{"compound": "one CH4 molecule on free-standing monolayer h-BN with a ten-atom hole (two fused rings) whose 8 rim atoms each carry one H", "system": "the relaxed defect's two sides differ, and one is called the upper, in its physisorption well on the upper side on the way in", "method": "HSE06-D3(BJ) on r²SCAN+rVV10 geometries", "theoretical gap between the filled and empty levels at Γ (in a periodic sheet of 94 atoms) [eV]": 5.63}